Calculated properties

HSE06 on r²SCAN geometries gives an O atom (bonded to 1 Ga and 2 Zn at 1.82 to 1.96 Å) in low-density a-InGaZnO4 (ρ = 4.75 g/cm³) (quenched sample no. 5, free of defects) (remark: such values missed their lab check; a learned potential made the glass) a ¹⁷O quadrupole coupling constant (C_Q) of -5.09 MHz.